At the GGA-PBEsol level, ordered Ta$_{0.5}$Nb$_{0.5}$N in #174 (on the lattice of TaVN2) shows an average nearest-neighbour interatomic distance of 2.029 Å and a mean first-shell distance at the Nb site of 2.047 Å. At the r²SCAN level, PbGe in #186 (on the lattice of SnGe) shows an average nearest-neighbour interatomic distance of 2.649 Å and an average distance from the Pb site to its 4 nearest neighbors of 2.652 Å. According to GGA-PBEsol, Ba$_{3}$NP in #221 (on the lattice of Sr3NP) has an average nearest-neighbour interatomic distance of 2.715 Å and an average distance from the Ba site to its 2 nearest neighbors of 2.508 Å. According to GGA-PBEsol, NbScSr$_{2}$O$_{6}$ in #25 (on the lattice of Ba2ScNbO6) has an average nearest-neighbour interatomic distance of 2.106 Å and an average distance from the Sr site to its 12 nearest neighbors of 2.922 Å. According to GGA-PBEsol, Co$_{2}$NiSiGe in #156 (+6.75% shear strain between [11-20] and [0001]) has an average nearest-neighbour interatomic distance of 2.313 Å, a shortest center-to-vertex distance in the Co coordination polyhedron of 2.182 Å and a longest center-to-vertex distance in the Co coordination polyhedron of 2.594 Å. According to PBE+D3(BJ), ordered MoS$_{1.75}$Se$_{0.25}$ in #156 (-4.5% biaxial strain in the (0001) plane, other dimensions held) has an average nearest-neighbour interatomic distance of 2.381 Å, a shortest center-to-vertex distance in the S coordination polyhedron of 2.364 Å and a longest center-to-vertex distance in the S coordination polyhedron of 2.373 Å. At the LDA level, ordered Zr$_{0.5}$Ti$_{0.5}$O$_{2}$ in #65 (+3.6% biaxial strain in the (001) plane, other dimensions held) shows an average nearest-neighbour interatomic distance of 2.020 Å, a shortest center-to-vertex distance in the Ti coordination polyhedron of 1.999 Å and a longest center-to-vertex distance in the Ti coordination polyhedron of 2.020 Å. At the GGA-PBE level, Ge$_{3}$C in #115 (+2% uniaxial strain along [100], other dimensions held) shows an average nearest-neighbour interatomic distance of 2.204 Å, a shortest center-to-vertex distance in the C coordination polyhedron of 2.128 Å and a longest center-to-vertex distance in the C coordination polyhedron of 2.150 Å. At the LDA level, Hf$_{3}$CN$_{2}$ in #164 (+2% uniaxial strain along [0001], other dimensions held) shows an average nearest-neighbour interatomic distance of 2.251 Å, a shortest center-to-vertex distance in the N coordination polyhedron of 2.245 Å and a longest center-to-vertex distance in the N coordination polyhedron of 2.302 Å. According to GGA-PBEsol, Al5As4Sb in I-4m2 (+1% biaxial strain in the (001) plane, other dimensions held) has an average nearest-neighbour interatomic distance of 2.506 Å, a shortest center-to-vertex distance in the Al coordination polyhedron of 2.491 Å and a longest center-to-vertex distance in the Al coordination polyhedron of 2.632 Å. According to GGA-PBE, MoCrO$_{6}$ in #123 (on the lattice of WMoO6) has an average nearest-neighbour interatomic distance of 1.883 Å and an average distance from the Cr site to its 6 nearest neighbors of 1.882 Å. According to GGA-PBEsol, a free-standing 2D crystal of ordered GeS$_{0.5}$Se$_{0.5}$ (+1% biaxial strain in its plane) has an average nearest-neighbour interatomic distance of 2.440 Å, a thickness between the outermost atoms of 2.484 Å, a shortest center-to-vertex distance in the Ge coordination polyhedron of 2.368 Å and a longest center-to-vertex distance in the Ge coordination polyhedron of 2.648 Å. At the r²SCAN level, ordered InP$_{0.25}$As$_{0.75}$ in #215 (+1.6% uniaxial strain along [111], other dimensions held) shows an average nearest-neighbour interatomic distance of 2.614 Å, a shortest center-to-vertex distance in the P coordination polyhedron of 2.591 Å and a longest center-to-vertex distance in the P coordination polyhedron of 2.605 Å. At the GGA-PBEsol level, anatase (TiO$_{2}$) (+2.4% uniaxial strain along [001], other dimensions held) shows an average nearest-neighbour interatomic distance of 1.937 Å, a shortest center-to-vertex distance in the O coordination polyhedron of 1.937 Å and a longest center-to-vertex distance in the O coordination polyhedron of 2.003 Å. At the GGA-PBEsol level, 21R-SiC (+4.5% shear strain between [11-20] and [1-100]) shows an average nearest-neighbour interatomic distance of 1.873 Å, a shortest center-to-vertex distance in the Si coordination polyhedron of 1.872 Å and a longest center-to-vertex distance in the Si coordination polyhedron of 1.904 Å. According to GGA-PBE, NbVO$_{4}$ in #47 (+1.5% biaxial strain in the (001) plane, other dimensions held) has an average nearest-neighbour interatomic distance of 2.009 Å, a shortest center-to-vertex distance in the O coordination polyhedron of 2.001 Å and a longest center-to-vertex distance in the O coordination polyhedron of 2.065 Å. At the GGA-PBEsol level, a free-standing 2D crystal of ZrPtSSe$_{3}$ (-1.5% biaxial strain in its plane) shows an average nearest-neighbour interatomic distance of 2.499 Å, a thickness between the outermost atoms of 3.363 Å, a shortest center-to-vertex distance in the Zr coordination polyhedron of 2.484 Å and a longest center-to-vertex distance in the Zr coordination polyhedron of 2.756 Å. At the LDA level, WTaC$_{2}$ in #166 (+3.38% shear strain between [11-20] and [0001]) shows an average nearest-neighbour interatomic distance of 2.152 Å, a shortest center-to-vertex distance in the W coordination polyhedron of 2.146 Å and a longest center-to-vertex distance in the W coordination polyhedron of 2.208 Å. According to LDA, Y3In5N8 in Cmm2 (+2.4% biaxial strain in the (001) plane, other dimensions held) has an average nearest-neighbour interatomic distance of 2.335 Å, a shortest center-to-vertex distance in the N coordination polyhedron of 2.275 Å and a longest center-to-vertex distance in the N coordination polyhedron of 2.478 Å. At the GGA-PBEsol level, ordered Na$_{0.5}$Li$_{0.5}$NbO$_{3}$ in #146 (+2.25% shear strain between [0001] and [11-20]) shows an average nearest-neighbour interatomic distance of 1.950 Å, a shortest center-to-vertex distance in the O coordination polyhedron of 1.869 Å and a longest center-to-vertex distance in the O coordination polyhedron of 2.307 Å. According to GGA-PBEsol, Sn$_{5}$PbCa$_{2}$ in #47 (+3% shear strain between [100] and [001]) has an average nearest-neighbour interatomic distance of 3.278 Å, a shortest center-to-vertex distance in the Sn coordination polyhedron of 3.264 Å and a longest center-to-vertex distance in the Sn coordination polyhedron of 3.423 Å. According to GGA-PBEsol, a free-standing 2D crystal of ordered InSe$_{0.5}$S$_{0.5}$ has an average nearest-neighbour interatomic distance of 2.576 Å, a thickness between the outermost atoms of 5.246 Å, a unit-cell edge length a of 3.908 Å and an average distance from the In site to its 4 nearest neighbors of 2.624 Å. According to GGA-PBEsol, Mn$_{2}$BaAs$_{2}$ in #139 (+1% biaxial strain in the (001) plane, other dimensions held) has an average nearest-neighbour interatomic distance of 2.652 Å, a shortest center-to-vertex distance in the Mn coordination polyhedron of 2.461 Å and a longest center-to-vertex distance in the Mn coordination polyhedron of 2.461 Å. At the GGA-PBEsol level, AuHf in #221 (on the lattice of HfCu) shows an average nearest-neighbour interatomic distance of 2.771 Å and an average distance from the Au site to its 8 nearest neighbors of 2.771 Å.